GaIn2B3Sb6 (P3m1) / SCAN / density of electronic states g(E) within roughly 0.4 eV on either side of the Fermi level 0.219 states/eV per atom
RuAl intermetallic (P-6m2), fixed CoAl cell / PET-OMat-S (machine-learned potential) / lowest ω_opt(Γ) (< 0 if imaginary) 262.4 1/cm
In3PAs2 (P3m1), -1% uniaxial strain along [0001] / PET-OMat-S (machine-learned potential) / volume per atom 28 Å3/atom
gallium sulfide GaS, ultrathin sheet / DFT (r2SCAN) / lowest ω_opt(Γ) (< 0 if imaginary) 59.95 1/cm
strontium hafnium oxide SrHfO3 (Imma), under uniaxial strain of -0.5% in the [100] direction / AM05 / strain energy per atom 0.261 meV per atom / axial stress under uniaxial loading (tensile positive) -1.229 GPa
GeSe, sheet / DFT (PBEsol) / lattice parameter a 3.941 Å / lattice constant b 4.071 Å / average nearest-neighbor distance ⟨dNN⟩ 2.505 Å / vertical height h between the lowest and highest atoms 2.641 Å
La4MgOS6 (P6_3mc), under uniaxial strain of +3% in the [0001] direction / DFT (PBEsol) / calculated VBM–CBM gap 2.6 eV
CoAg2NiAl4 intermetallic (I4mm) / SevenNet-l3i5 (machine-learned potential) / volume per atom 14 Å3/atom
manganese cadmium oxide MnCdO4 (Imma), at a pressure of 9 GPa / WC / density of electronic states g(E) within roughly 0.4 eV on either side of the Fermi level 0.133 states/eV per atom / spin polarization near the Fermi level -11.72 % / largest single-site spin moment (m_max) 2.561 μB
gallium aluminum arsenide Ga2AlAs3 (Imm2) / CHGNet 0.3.0 (machine-learned potential) / lowest ω_opt(Γ) (< 0 if imaginary) 30.56 1/cm
GaSb-I / DFT (PBEsol) / volume per atom 29 Å3/atom
ordered Sn0.25Ge0.75 (P-4m2) / r2SCAN+rVV10 / bulk modulus K 63 GPa
AsGa2InSb2 (I-4m2) / PET-OMAD-S (machine-learned potential) / volume per atom 28 Å3/atom
CaHfAu10 (P6/mmm) / PET-OMat-S (machine-learned potential) / formation energy from the elements -0.2 eV per atom
Al6As5Sb (Cm) / PET-OMat-S (machine-learned potential) (remark: without LO-TO splitting) / highest optical phonon frequency at Γ 367 1/cm
Mn3Ag2Cu5 (P4/mmm) / DFT (LDA) / magnetic moment 1.1 μB/atom